TiAl3 (101) (I4/mmm) on top of BaS (100) (Fm-3m) by r2SCAN+rVV10 -> shortest distance across 2.37 Å, interface dipole 1.91 eV
TaC (100) (Fm-3m) on top of In2Si2O7 (010) (C2/m) by r2SCAN+rVV10 -> shortest distance across 2.11 Å, interface dipole -0.104 eV
FePt (100) (P4/mmm) on top of NaAlF4 (010) (Cmcm) by r2SCAN+rVV10 -> shortest distance across 2.47 Å, interface dipole 1.64 eV
Cu (111) (Fm-3m) on top of MnTiO3 (0001) (R-3) by r2SCAN+rVV10 -> shortest distance across 2.32 Å, interface dipole 1.71 eV
PtSi (101) (Pnma) on top of AlGaAs2 (112) (P-4m2) [zincblende (110)] by r2SCAN+rVV10 -> shortest distance across 2.39 Å, interface dipole 0.218 eV
Pm-3n Mo3Ge(100) on I4/mmm Ba2ZrS4(001) by r2SCAN+rVV10 -> shortest distance across 2.56 Å, interface dipole 1.73 eV
HoRh (111) (Pm-3m) on top of Ba3V2O8 (0001) (R-3m) by r2SCAN+rVV10 -> shortest distance across 2.20 Å, interface dipole 2.30 eV
Cr (100) (Im-3m) on top of B4C (010) (Cm) by r2SCAN+rVV10 -> shortest distance across 1.86 Å
NdTe (100) (Fm-3m) on top of MgO (100) (Fm-3m) by r2SCAN+rVV10 -> shortest distance across 3.31 Å, interface dipole 0.460 eV
Pnnm FeAs2(001) on 6H SiC(0001)B by r2SCAN+rVV10 -> shortest distance across 1.97 Å
NbAu2 (10-10) (P6/mmm) on top of Ga3PO7 (11-20) (R3m) by r2SCAN+rVV10 -> shortest distance across 1.84 Å, interface dipole -0.911 eV
ZnSe (100) (F-43m) on top of GaAs (100) (F-43m), fit 2 by r2SCAN+rVV10 -> shortest distance across 2.39 Å, interface dipole 0.643 eV
NbAu2 (11-20) (P6/mmm) on top of Cu2CdGeSe4 (001) (I-42m) by r2SCAN+rVV10 -> shortest distance across 2.50 Å, interface dipole 0.236 eV
ScPd3 (100) (Pm-3m) on top of BaSnO3 (100) (Pm-3m) by r2SCAN+rVV10 -> shortest distance across 2.28 Å, interface dipole 0.348 eV
Co2Si (001) (Pnma) on top of Cs2HgO2 (110) (I4/mmm) by r2SCAN+rVV10 -> shortest distance across 1.65 Å, interface dipole 3.10 eV
NdAlO3 (01-12) (R-3c) on top of BiVO4 (010) (C2/c) by r2SCAN+rVV10 -> shortest distance across 2.08 Å
Pt (111) (Fm-3m) on top of ThSe2 (001) (Pnma), fit 2 by r2SCAN+rVV10 -> shortest distance across 2.39 Å, interface dipole 1.12 eV
IrAs3 (100) (Im-3) on top of AlSb (100) (F-43m), fit 2 by r2SCAN+rVV10 -> shortest distance across 2.46 Å, interface dipole 0.173 eV
Sn (100) (I41/amd) on top of CuS (0001) (P63/mmc) by r2SCAN+rVV10 -> shortest distance across 2.67 Å
LaMg (100) (Pm-3m) on top of LaOS (201) (Cmce) by r2SCAN+rVV10 -> shortest distance across 2.30 Å, interface dipole -0.0651 eV
BaTiO3 (100) (P4mm) on top of Si (100) (Fd-3m) by r2SCAN+rVV10 -> shortest distance across 1.67 Å
VN (100) (Fm-3m) on top of AlGa3N4 (010) (Cm) [wurtzite (11-20)] by r2SCAN+rVV10 -> shortest distance across 1.94 Å, interface dipole -0.684 eV
Pm-3m FeNi3(100) on P42/nmc ZrO2(100), fit 3 by r2SCAN+rVV10 -> shortest distance across 2.02 Å, interface dipole 1.65 eV
TiSi2 (010) (Fddd) on top of CaMg2As2 (10-11) (P-3m1), fit 2 by r2SCAN+rVV10 -> shortest distance across 2.47 Å, interface dipole 1.60 eV
Ni (111) (Fm-3m) on top of BP (111)B (F-43m) by r2SCAN+rVV10 -> shortest distance across 1.92 Å, interface dipole 0.354 eV
Fm-3m Cu(100) on Pnma SrSnO3(010) by r2SCAN+rVV10 -> shortest distance across 1.99 Å, interface dipole 0.351 eV
PtGe2 (010) (Pnnm) on top of GeSe (100) (Pnma) by r2SCAN+rVV10 -> shortest distance across 2.55 Å, interface dipole 0.429 eV
Ta4AlC3 (0001) (P63/mmc) on top of YGe3 (010) (Cmcm) by r2SCAN+rVV10 -> shortest distance across 2.70 Å
Im-3m Ta(110) on P42/nmc ZrO2(101), fit 2 by r2SCAN+rVV10 -> shortest distance across 2.08 Å, interface dipole 0.986 eV
Au (111) (Fm-3m) on top of K2PtCl4 (001) (P4/mmm) by r2SCAN+rVV10 -> shortest distance across 3.19 Å, interface dipole 1.48 eV
Al (111) (Fm-3m) on top of BaSnF6 (11-20) (R-3) by r2SCAN+rVV10 -> shortest distance across 2.15 Å, interface dipole 0.363 eV
Pnma IrGe(011) on P63mc AlN(11-20) by r2SCAN+rVV10 -> shortest distance across 1.98 Å, interface dipole 0.695 eV